formula; symmetry; system; theory; remark; result
K₂TeO₄; I4/mmm; on the lattice of Rb2TeO4; SevenNet-0 (machine-learned potential); -; "elastic tensor component C11 124.0 GPa; elastic tensor component C12 3.02 GPa; elastic tensor component C13 -2.16 GPa; elastic tensor component C33 -2.55 GPa; elastic tensor component C44 19.98 GPa"
AuAg₂SnBi; P3m1; -; MACE-MPA-0 (machine-learned potential); -; "elastic tensor component C11 54.15 GPa; elastic tensor component C12 47.98 GPa; elastic tensor component C13 51.31 GPa; elastic tensor component C33 64.29 GPa; elastic tensor component C44 24.82 GPa"
NbPt; Pm-3m; -; WC; doubtful: the cell is unstable against strain in DFT; "elastic tensor component C11 100.7 GPa; elastic tensor component C12 309.5 GPa; elastic tensor component C44 43.60 GPa"
Ti₂Nb₂C₃; R3̄m; -; MACE-MPA-0 (machine-learned potential); -; "elastic tensor component C11 460.0 GPa; elastic tensor component C12 184.7 GPa; elastic tensor component C13 142.8 GPa; elastic tensor component C33 388.6 GPa; elastic tensor component C44 -68.42 GPa"
LuSbO₄; I4₁/a; -; PBEsol; doubtful: the cell is unstable against strain in DFT; "elastic tensor component C11 284.9 GPa; elastic tensor component C12 137.9 GPa; elastic tensor component C13 77.16 GPa; elastic tensor component C33 231.5 GPa; elastic tensor component C44 25.90 GPa"
Ti₂MoGe₂; P4/mbm; -; HSE06; doubtful; "elastic tensor component C11 -514.7 GPa; elastic tensor component C12 1002 GPa"
Lu2Cu2S5; P42/m; -; PET-OMat-S (machine-learned potential); -; "elastic tensor component C11 96.75 GPa; elastic tensor component C12 65.37 GPa; elastic tensor component C13 40.65 GPa; elastic tensor component C33 170.2 GPa; elastic tensor component C44 -70.83 GPa"
HfTaCoSi2; I-4m2; -; SevenNet-0 (machine-learned potential); -; "elastic tensor component C11 173.3 GPa; elastic tensor component C12 253.9 GPa; elastic tensor component C13 163.0 GPa; elastic tensor component C33 304.5 GPa; elastic tensor component C44 48.78 GPa"
AuNiP; P4/nmm; on the lattice of RhNiP; MACE-MPA-0 (machine-learned potential); -; "elastic tensor component C11 351.4 GPa; elastic tensor component C12 367.2 GPa; elastic tensor component C13 279.5 GPa; elastic tensor component C33 310.0 GPa; elastic tensor component C44 -7.14 GPa"
Pt₃HgIn₂; P4/mmm; -; PBEsol; doubtful: the cell is unstable against strain in DFT; "elastic tensor component C11 136.1 GPa; elastic tensor component C12 191.7 GPa; elastic tensor component C13 166.0 GPa; elastic tensor component C33 180.3 GPa; elastic tensor component C44 44.91 GPa"
Pb₂CdSeO₆; Fm3̄m; -; rev-vdW-DF2; doubtful: the cell is unstable against strain in DFT; "elastic tensor component C11 224.6 GPa; elastic tensor component C12 87.79 GPa; elastic tensor component C44 -110.3 GPa"
Ba₂NiPtS₆; P3m1; -; PET-OMAD-S (machine-learned potential); -; "elastic tensor component C11 80.70 GPa; elastic tensor component C12 32.52 GPa; elastic tensor component C13 15.12 GPa; elastic tensor component C33 24.57 GPa; elastic tensor component C44 -10.06 GPa"